- BHF2* → BF2* + H* on Ru(0001): rev-vdW-DF2 (remark: this method missed its lab check) activation barrier from the adsorbed reactant 0.01 eV, energy of the transition state relative to the gas-phase reactant -0.97 eV
- reaction Ir(acac)(CO)2* → Ir(CH3C(O)CC(CH3)O)(CO)2* + H* on Ir(111), acac: acetylacetonate: optB88-vdW//rev-vdW-DF2 (remark: the same calculation in rev-vdW-DF2 missed its lab check) activation barrier from the adsorbed reactant 1.22 eV, energy of the transition state relative to the gas-phase reactant -1.78 eV
- elementary step SiHCl3* → SiCl3* + H* on the Si-terminated (210) surface of TiSi (cell with b < c < a): RPBE//rev-vdW-DF2 activation barrier from the adsorbed reactant 0.03 eV, energy of the transition state relative to the gas-phase reactant -0.18 eV
- the reaction HF* → F* + H* on Si/Ti-terminated C54-TiSi2(131) (axes a < b < c): rev-vdW-DF2 (remark: this method missed its lab check) activation barrier from the adsorbed reactant 0.00 eV, energy of the transition state relative to the gas-phase reactant -0.80 eV
- surface reaction Co(acac)2(ads) → Co(acac)(ads) + acac(ads) on Co(0001), acac: acetylacetonate: RPBE//rev-vdW-DF2 (remark: it probably has a faster way to split; only an estimate, as no saddle converged; the reactant is unbound in this method, so this means little) activation barrier from the adsorbed reactant 1.44 eV
- elementary step AlBrI* → AlI* + Br* on the Al-terminated (110) surface of γ-TiAl: RPBE//rev-vdW-DF2 activation barrier from the adsorbed reactant 0.30 eV
- *C2H2 → *CHC + *H on CoSi2(111) (Si-terminated): RPBE//rev-vdW-DF2 activation barrier from the adsorbed reactant 1.78 eV, energy of the transition state relative to the gas-phase reactant -0.06 eV
- reaction Si2* → 2 Si* on Si-terminated tetragonal MoSi2(112): optB88-vdW//rev-vdW-DF2 (remark: the same calculation in rev-vdW-DF2 missed its lab check; the surface itself rearranges; the saddle has no imaginary mode on a rigid slab) activation barrier from the adsorbed reactant 0.27 eV
- reaction Mo(acac)* → Mo* + acac* on Mo(321), acac: acetylacetonate: r2SCAN+rVV10//rev-vdW-DF2 (remark: the same calculation in rev-vdW-DF2 missed its lab check) activation barrier from the adsorbed reactant 0.62 eV
- CH2C(O)CH2O* → CH2C(CH2)O* + O* on Cu(111): rev-vdW-DF2 (remark: this method missed its lab check) activation barrier from the adsorbed reactant 1.03 eV
- AlCl3F(ads) → AlCl3(ads) + F(ads) on RhAl(110) with mixed Al/Rh termination: optB88-vdW//rev-vdW-DF2 (remark: the same calculation in rev-vdW-DF2 missed its lab check; only an estimate, as no saddle converged) activation barrier from the adsorbed reactant 1.36 eV
- the reaction C2H2* → CHC* + H* on N-terminated ε-TaN(10-11): optB88-vdW//rev-vdW-DF2 (remark: the same calculation in rev-vdW-DF2 missed its lab check) activation barrier from the adsorbed reactant 1.29 eV, energy of the transition state relative to the gas-phase reactant -2.30 eV